Computed values

With DFT-PBEsol, we obtain for orthorhombic Al2BAs3 (space group Imm2) ((100) biaxial strain, ε = +1%) a volume per atom of 19.8 A^3/atom.